First-principles data

| formula | space group | theory | remark | net spin moment [Bohr magnetons per atom] |
|---|---|---|---|---|
| orthorhombic Ni11O13Zn2 | Immm | r²SCAN+U | - | 0.0 |
| orthorhombic Ga8Ho3Rh3 | Immm | r2SCAN | 4f moments left out | 0.0 |
| NaZr3Te6 | P-31m | r2SCAN | - | 0.0 |
| cubic B3LiN6Sr4 | Im-3m | r²SCAN+rVV10 | - | 0.0 |
| hexagonal ScTi | P-6m2 | r2SCAN | - | 0.0 |
| rhombohedral In2MgS2Se2 | R-3m | r²SCAN+rVV10 | - | 0.0 |
| cubic MnSb3 | Im-3 | r2SCAN | - | 0.0 |
| monoclinic CrNaP2S6 | P2_1/c | r2SCAN | - | 0.0 |
| monoclinic AlCu2S3 | Cc | r²SCAN+rVV10 | - | 0.0 |
| tetragonal CuNi3 | I4/mmm | r2SCAN | - | 0.5 |
| orthorhombic Ho2Se2Te | Immm | HSE06 | 4f moments left out | 0.0 |
| BiIn4Te3 | I4/mmm | r²SCAN+rVV10 | - | 0.0 |
| triclinic Ga11NO15 | P1 | r2SCAN | - | 0.0 |
| rhombohedral Mg5S4Se | R-3m | r²SCAN+rVV10 | - | 0.0 |
| BaZn2O3 | Immm | HSE06 | - | 0.0 |
| monoclinic Se7Y5 | C2/m | r²SCAN+rVV10 | - | 0.0 |
| 3R-niobium diselenide | - | rev-vdW-DF2 | - | 0.0 |
| HfAsTe | Immm | r²SCAN+rVV10 | - | 0.0 |
| orthorhombic Ge3HoNi | Cmmm | r2SCAN | 4f moments left out | 0.0 |
| trigonal InO8RbW2 | P-3m1 | r2SCAN | - | 0.0 |
| tetragonal HgMgP4Sn2 | I-4 | HSE06+D3 | - | 0.0 |
| Cu | Fm-3m | PBEsol | - | 0.0 |
| monoclinic F8Li2Zn3 | C2/m | r2SCAN | - | 0.0 |
| orthorhombic Cu10MgSr | Pmmm | r2SCAN | - | 0.0 |